CuHg2BS4 in I-4, +0.75% uniaxial strain along [100]; HSE12s; calculated band gap: 1.38 eV
trigonal Hg2CdMgS4 in No. 156; r2SCAN-L; mean electron effective mass: 0.10 electron masses
Cd4SnSe5 in I4/mmm, on the lattice of Cd4SnS5; HSE06; density of states within about 0.2 eV of the Fermi level: 0.104 states/eV per atom
CoNiGa2Ge2 in P-4m2; WC (remark: doubtful: it includes the strain energy of another functional's geometry); energy of mixing from CoGaGe and NiGaGe in the P4/nmm structure: 12.00 meV/atom